Q: What does r2SCANh give for CdI2-type silicon(IV) sulfide (shear strain of +4.5% between the [0001] and [11$\bar{2}$0] directions)?
A: The calculated E$_{g}$ is 2.3 eV.

Q: What does WC give for Sr4Sn3O10 in I4/mmm?
A: The calculated E$_{g}$ is 1.7 eV.

Experimentally, unstrained Se (grey (trigonal), P3121) has a band gap of 1.8 eV.
Q: What does GLLB-SC give for trigonal elemental selenium (shear strain of +1.5% between the [0001] and [1$\bar{1}$00] directions)?
A: The calculated E$_{g}$ is 2.1 eV.

Task: estimate the r2SCAN-L result for GaIn$_{2}$As$_{3}$ in C2/m, no. 12 (at p = 4 GPa).
Answer: calculated E$_{g}$ 0.0 eV

Q: What does SG4 give for Pt5CuSi in P4/mmm?
A: The calculated E$_{g}$ is 0.0 eV.

Task: estimate the HSE06 result for Al$_{4}$RhCoIr in Amm2, no. 38 ((001) biaxial strain, ε = +1%).
Answer: calculated E$_{g}$ 0.0 eV

Q: What does PBEsol+DMFT give for V$_{12}$GeAs$_{3}$ in Fm$\bar{3}$, no. 202?
A: The calculated E$_{g}$ is 0.0 eV.

Task: estimate the SOGGA result for Na3PuO4 in Fmmm (+3.6% biaxial strain in the (001) plane, other dimensions held) (remark: doubtful).
Answer: calculated E$_{g}$ 0.0 eV

Q: What does PBEsol give for Al$_{8}$N$_{3}$As$_{4}$Sb in P3m1, no. 156?
A: The calculated E$_{g}$ is 0.0 eV.

Task: estimate the optB88-vdW result for C$_{5}$H$_{14}$ClN$_{3}$ in P2$_{1}$/c, no. 14 (at p = 2 GPa).
Answer: calculated E$_{g}$ 4.1 eV

Q: What does HSE06 give for Al$_{6}$Ru$_{5}$ in Immm, no. 71?
A: The calculated E$_{g}$ is 0.0 eV.

Q: What does DD-RSH-CAM give for C$_{10}$H$_{2}$F$_{4}$O$_{2}$S in P$\bar{1}$, no. 2 (at p = 1 GPa)?
A: The calculated E$_{g}$ is 6.0 eV.

Q: What does r2SCAN give for Ir$_{2}$Ti in Cmmm, no. 65?
A: The calculated E$_{g}$ is 0.0 eV.

In the lab, SiO2 (amorphous, fused silica) shows a band gap of 9.0 eV (298 K).
Q: What does HSE06 give for coesite (SiO2) in C2/c?
A: The calculated E$_{g}$ is 7.7 eV.

Q: What does r2SCAN give for HgMg$_{3}$TeSe$_{3}$ in Ima2, no. 46?
A: The calculated E$_{g}$ is 1.4 eV.

Q: What does HISS give for Ag$_{2}$Ti$_{3}$ in I4/mmm, no. 139?
A: The calculated E$_{g}$ is 0.0 eV.

Measurements on AlN (P63mc) find a band gap of 6.2 eV (2H, direct).
Q: What does GLLB-SC give for wurtzite aluminium nitride in P6$_{3}$mc, no. 186?
A: The calculated E$_{g}$ is 6.5 eV.

Q: What does r2SCAN give for LuNbO4 in I41/amd?
A: The calculated E$_{g}$ is 4.5 eV.

Task: estimate the HSEsol result for BiNaKRb in P6$_{3}$mc, no. 186.
Answer: calculated E$_{g}$ 0.3 eV

Task: estimate the r2SCAN result for Co$_{2}$Y$_{2}$Mg$_{3}$ in Cmmm, no. 65.
Answer: calculated E$_{g}$ 0.0 eV

Task: estimate the HSE06 result for Si$_{6}$CSn$_{4}$Ge in P1, no. 1 ((010) biaxial strain, ε = -0.5%).
Answer: calculated E$_{g}$ 0.4 eV

Q: What does HISS give for ReTa$_{3}$S$_{6}$Se$_{2}$ in Imm2, no. 44 ((010) biaxial strain, ε = +1.5%)?
A: The calculated E$_{g}$ is 0.0 eV.

Task: estimate the HSE06 result for MgZn3W4O16 in C2.
Answer: calculated E$_{g}$ 4.4 eV

Q: What does M05-2X give for C$_{10}$H$_{6}$S$_{2}$ in P$\bar{1}$, no. 2 (at p = 1 GPa)?
A: The calculated E$_{g}$ is 5.6 eV.

Task: estimate the r2SCANh result for AlAg$_{2}$NaCl$_{6}$ in Fm$\bar{3}$m, no. 225.
Answer: calculated E$_{g}$ 2.9 eV

Q: What does HISS give for ZrHf$_{3}$O$_{8}$ in Amm2, no. 38 ((001) biaxial strain, ε = +1%)?
A: The calculated E$_{g}$ is 6.8 eV.

Q: What does HSE06 give for CrTa$_{7}$ in I4/mmm, no. 139 (same cell size and shape as V$_{7}$Cr)?
A: The calculated E$_{g}$ is 0.0 eV.

When unstrained Nb2O5 (phase not stated) is measured, the band gap is 3.49 eV.
Task: estimate the vdW-DF2 result for R-diniobium pentoxide (biaxially strained by +2% in the (010) plane, cell otherwise fixed).
Answer: calculated E$_{g}$ 2.4 eV

Q: What does HSE06 give for caesium diuranate in C2/m, no. 12 ((001) biaxial strain, ε = +1.5%)?
A: The calculated E$_{g}$ is 3.5 eV.

Task: estimate the DD-RSH-CAM result for TiS$_{2}$O$_{6}$ in P$\bar{3}$m1, no. 164 (same cell size and shape as ZrS$_{2}$O$_{6}$).
Answer: calculated E$_{g}$ 3.9 eV

Q: What does HISS give for VPt2S6 in R-3 (spins ferromagnetic) (remark: doubtful: the run may have ended in a false, metastable or unconverged electronic or spin state)?
A: The calculated E$_{g}$ is 0.0 eV.

Task: estimate the r2SCAN result for Ca$_{2}$Sr$_{2}$NaB$_{3}$N$_{6}$ in Fmmm, no. 69.
Answer: calculated E$_{g}$ 2.6 eV